With MACE-MPA-0 (machine-learned potential), we obtain for BaCaO₆Sn₂ in P4/mmm ((001) biaxial strain, ε = -1.6%) a volume of 13.7 Å³/atom.

Calculations on Co₄GeSi in P-6m2 with DFT-PBEsol yield a volume of 10.7 Å³/atom.

With DFT-r2SCAN, we obtain for SnGe7 in Amm2 a volume of 25.8 Å³/atom.

With PET-OMat-S (machine-learned potential), we obtain for AlN₈Sc₆Y in C2/m a volume of 11.6 Å³/atom.